DFT results

Q: What does DFT (r2SCAN) give for B2 MgY [Pm-3m, no. 221]?
A: The near-Fermi-level density of states (DOS, window half-width ≈ 0.2 eV) is 1.120 states/eV per atom, the ⟨v_F⟩ is 3.434 10⁵ m/s, the direction-averaged Drude plasma frequency is 4.188 eV and the (ρλ)_avg over directions is 11.61 10⁻¹⁶ Ω m².

Task: estimate the DFT (r2SCAN) result for Si2TaZr [R-3m, no. 166].
Answer: near-Fermi-level density of states (DOS, window half-width ≈ 0.2 eV) 0.540 states/eV per atom, ⟨v_F⟩ 4.546 10⁵ m/s, Hill shear modulus 63.68 GPa, Young's modulus (Voigt–Reuss–Hill average) 165.7 GPa, C11 223.5 GPa and C12 78.48 GPa

Q: What does DFT (PBE) give for Hg2S [Pn-3m, no. 224] (remark: doubtful)?
A: The near-Fermi-level density of states (DOS, window half-width ≈ 0.2 eV) is 0.702 states/eV per atom.

Task: estimate the DFT (r2SCAN) result for B2 YAu [Pm-3m].
Answer: near-Fermi-level density of states (DOS, window half-width ≈ 0.2 eV) 0.512 states/eV per atom and ⟨v_F⟩ 6.966 10⁵ m/s

Q: What does DFT (PBEsol) give for AlTa [Pm-3m, no. 221]?
A: The near-Fermi-level density of states (DOS, window half-width ≈ 0.2 eV) is 0.963 states/eV per atom, the direction-averaged Drude plasma frequency is 6.242 eV and the (ρλ)_avg over directions is 6.875 10⁻¹⁶ Ω m².

Task: estimate the revTPSS result for AgLaSb2 [P4/nmm, no. 129] (remark: doubtful: the k-mesh, or the interpolation on it, may be too coarse).
Answer: near-Fermi-level density of states (DOS, window half-width ≈ 0.2 eV) 0.251 states/eV per atom

Q: What does DFT-LDA give for MoN3Ta2 [P-6m2, no. 187]?
A: The near-Fermi-level density of states (DOS, window half-width ≈ 0.2 eV) is 0.388 states/eV per atom.

Q: What does DFT (PBE) give for rocksalt CZr [Fm-3m, no. 225]?
A: The near-Fermi-level density of states (DOS, window half-width ≈ 0.2 eV) is 0.151 states/eV per atom, the ⟨v_F⟩ is 5.602 10⁵ m/s, the direction-averaged Drude plasma frequency is 3.175 eV and the (ρλ)_avg over directions is 31.42 10⁻¹⁶ Ω m².

Q: What does DFT-LDA give for B2 CoAl [Pm-3m]?
A: The near-Fermi-level density of states (DOS, window half-width ≈ 0.2 eV) is 0.383 states/eV per atom, the ⟨v_F⟩ is 3.066 10⁵ m/s, the Hill shear modulus is 125.6 GPa, the Young's modulus (Voigt–Reuss–Hill average) is 314.1 GPa, the C11 is 325.9 GPa and the C12 is 152.2 GPa.
Experiment gives CoAl (Pm-3m) a Young's modulus of 294 GPa (B2).

Task: estimate the BLYP result for AgAl [P3m1] (on the lattice of AgIn) (remark: doubtful).
Answer: near-Fermi-level density of states (DOS, window half-width ≈ 0.2 eV) 0.492 states/eV per atom and ⟨v_F⟩ 7.961 10⁵ m/s

Q: What does DFT (PBE) give for Ti2AlB [P63/mmc] (on the lattice of Ti2AlC)?
A: The near-Fermi-level density of states (DOS, window half-width ≈ 0.2 eV) is 0.745 states/eV per atom.

Q: What does revPBE give for fcc Ag (biaxial ε_∥ = -1.5%, (001) plane)?
A: The near-Fermi-level density of states (DOS, window half-width ≈ 0.2 eV) is 0.271 states/eV per atom, the ⟨v_F⟩ is 14.14 10⁵ m/s, the direction-averaged Drude plasma frequency is 9.063 eV, the in-plane Drude plasma frequency is 9.056 eV, the c-axis Drude plasma frequency is 9.078 eV and the (ρλ)_avg over directions is 8.716 10⁻¹⁶ Ω m².
As measured, unstrained Ag (Fm-3m) has a plasma energy of 9 eV (approximate, Drude plasma energy), a plasma energy of 9.2 eV (optical constants) and a plasma energy of 8.88 eV (Drude fit to reflectance).

Q: What does DFT (PBEsol) give for Be [P6_3/mmc, no. 194] (at 10 GPa)?
A: The near-Fermi-level density of states (DOS, window half-width ≈ 0.2 eV) is 0.056 states/eV per atom, the direction-averaged Drude plasma frequency is 5.812 eV, the in-plane Drude plasma frequency is 6.235 eV, the c-axis Drude plasma frequency is 4.857 eV, the (ρλ)_avg over directions is 18.70 10⁻¹⁶ Ω m² and the ρ_0λ within the basal plane is 16.59 10⁻¹⁶ Ω m².

Q: What does DFT-LDA give for beta′-CuZn (ε_biax = +2% in the (111) plane, all other strains zero)?
A: The near-Fermi-level density of states (DOS, window half-width ≈ 0.2 eV) is 0.248 states/eV per atom and the ⟨v_F⟩ is 12.94 10⁵ m/s.

Task: estimate the DFT (PBEsol) result for collapsed tetragonal CaFe2As2 [I4/mmm].
Answer: near-Fermi-level density of states (DOS, window half-width ≈ 0.2 eV) 0.481 states/eV per atom, Hill shear modulus 67.14 GPa, Young's modulus (Voigt–Reuss–Hill average) 165.9 GPa, C11 229.0 GPa, C12 72.88 GPa and C13 62.16 GPa

Task: estimate the DFT-LDA result for ZrCu2Zn [Fm-3m].
Answer: near-Fermi-level density of states (DOS, window half-width ≈ 0.2 eV) 0.322 states/eV per atom and ⟨v_F⟩ 5.656 10⁵ m/s